HSE06 run on alpha-quartz silica, C incorporated on the Si sublattice paired with N incorporated on the O sublattice (C_Si–N_O), charge 0, spin 1/2, about C1 symmetry, nucleus: O with 1 C at 1.39 Å and 1 Si at 1.64 Å, 2.26 Å from the atom with the most spin finished: spin-up minus spin-down p occupation in the atom's PAW sphere = 0.044 electrons
HSE06 run on O at an interstitial site in a-InGaZnO4, at a site where it rests at charge 0 as a peroxide ion, with O bonded to Ga at 1.98 Å, Zn at 2.23 Å, In at 2.25 Å, and O bonded to Ga at 1.97 Å, Zn at 2.43 Å (remark: a learned potential made the glass; not checked against measurements, and a related check on crystals missed; one site in one model) finished: transition level ε(-2/0) measured from the VBM = 1.14 eV
r2SCAN+rVV10//rev-vdW-DF2 run on SiCl3I* on Si-terminated TiSi(210) (cell axes b < c < a) (remark: the same calculation in rev-vdW-DF2 missed its lab check) finished: chemisorption or physisorption energy (negative if bound) = -0.84 eV, formation energy w.r.t. HCl(g) + SiH4(g) + HI(g) + H2(g) = -3.98 eV
r2SCAN+rVV10 run on free-standing (101) slab of tetragonal (P42/nmc) Hf0.5Zr0.5O2 with 5 cation layers, 4 H2O adsorbed on each side of the slab per 45 Å² cell, Hf and Zr on alternating planes, indexed to a 3.6 × 3.6 × 5.2 Å bulk cell (remark: not checked against measurements; it may have no barrier to the lower form; sensitive to the arrangement of H; only metastable) finished: average M–O_3c bond length at the lower-vacuum-level surface = 2.08 angstrom, mean Bader charge on O atoms coordinated by 3 cations on the lower-vacuum-level face = -1.29 e, average M–O_4c bond length at the lower-vacuum-level surface = 2.24 angstrom, mean Bader charge on O atoms coordinated by 4 cations on the lower-vacuum-level face = -1.33 e, average bond distance d_avg on the lower-vacuum-level face for OH coordinated by 1 cation = 2.11 angstrom, average OH Bader charge on the termination with the lower vacuum level (species bound to 1 cation) = -0.70 e